Computed values

Task: estimate the PBE+rVV10L result for a sheet of TaS2.
Answer: electron work function 5.93 eV

Task: estimate the PBE+D3(BJ) result for a sheet of HfSTe (bilayer, 0° twist, S at the hollow site) (remark: doubtful).
Answer: electron work function 5.21 eV

Task: estimate the PBE+D3(BJ)+SOC result for a sheet of GaCBr (two layers, turned 180°, Br over Ga).
Answer: electron work function 5.50 eV

Q: What does rev-vdW-DF2 give for a sheet of NbS2 (bilayer, one layer rotated by 180°, S at the hollow site)?
A: The electron work function is 6.31 eV.

Task: estimate the DFT-PBE result for a sheet of SnSeTe (remark: doubtful).
Answer: electron work function 5.51 eV

Task: estimate the DFT (r2SCAN) result for a sheet of C (remark: doubtful).
Answer: electron work function 4.30 eV

Q: What does DFT (LDA) give for a sheet of TiSe2 (bilayer, parallel stacking, Se over Se)?
A: The electron work function is 5.60 eV.

Task: estimate the rev-vdW-DF2 result for a sheet of GeSb2S4 (two layers, turned 180°, S over Sb) (remark: doubtful).
Answer: electron work function 4.91 eV

Q: What does PBE+D3(BJ) give for a sheet of VS2?
A: The electron work function is 5.47 eV.